First-principles data

- 4H-CSi (P6_3mc, No. 186), Al substituting for Si (site 1 of 2), 1 in 16: optB88-vdW (remark: doubtful: it includes the strain energy of another functional's geometry) substitution energy 1.33 eV
- ordered MoS1.5Se0.5 (P-3m1, No. 164), Sb substituting for Se, 1 in 6: MACE-MPA-0+D3(BJ) (machine-learned potential) substitution energy 1.47 eV
- Hg3SeTe2 (P3m1, No. 156), I substituting for Se, 1 in 4: PET-OMat-S (machine-learned potential) substitution energy -0.30 eV
- C2HfN3Zr4 (Cm, No. 8), B substituting for C (site 1 of 2), 1 in 6: PET-MAD-S 1.6 (machine-learned potential) substitution energy 1.25 eV
- Mg6HgSn (P4/mmm), Zn substituting for Sn, 1 in 4: PW91 (remark: doubtful: it includes the strain energy of another functional's geometry) substitution energy 0.58 eV
- BNi2 (I4/mcm, No. 140), P substituting for B, 1 in 8: PET-OMAD-S (machine-learned potential) substitution energy -0.11 eV
- MoSe4Ta (P-6m2, No. 187), Cl substituting for Se (next to 3 Mo), 1 in 16: PET-OMat-S (machine-learned potential) (remark: doubtful: it includes the strain energy of another functional's geometry) substitution energy 0.33 eV
- Bi2Se (I4_1/amd, No. 141), P substituting for Se, 1 in 8: GGA-PBEsol substitution energy 1.05 eV